crystal  symmetry  system  theory  result
MoSTe  -  two-dimensional (2D) nanosheet  hybrid DFT (HSE06)  calculated widest band gap in the vicinity of the Fermi level 1.547 eV; calculated gap between the highest occupied and lowest unoccupied levels 1.547 eV
SnSi4Ge5  Cm  neutral Si-on-Ge antisite (site 4 of 5), 30-atom cell, from the pure elements  PET-MAD-S 1.6 (machine-learned potential)  energy of formation 0.0 eV